Q: What does r2SCAN+rVV10 give for PbInSnBr₅ (space group C2/c, No. 15)?
A: The first-neighbor distance r(Sn–Br) is 2.73 angstrom, the first-neighbor distance r(Pb–Br) is 3.00 angstrom and the first-neighbor distance r(In–Br) is 3.07 angstrom.

Q: What does r2SCAN give for EuZr₄S₈ (space group R-3m, No. 166)?
A: The first-neighbor distance r(Zr–S) is 2.57 angstrom and the first-neighbor distance r(Eu–S) is 2.85 angstrom.

Q: What does r2SCAN give for LiNpHfS₄ (space group Imma, No. 74)?
A: The first-neighbor distance r(Li–S) is 2.44 angstrom, the first-neighbor distance r(Hf–S) is 2.54 angstrom and the first-neighbor distance r(Np–S) is 2.77 angstrom.

Q: What does r2SCAN give for Na₆Au₂Ga (space group R-3m, No. 166)?
A: The first-neighbor distance r(Au–Ga) is 2.49 angstrom, the first-neighbor distance r(Na–Au) is 3.00 angstrom and the first-neighbor distance r(Na–Ga) is 3.15 angstrom.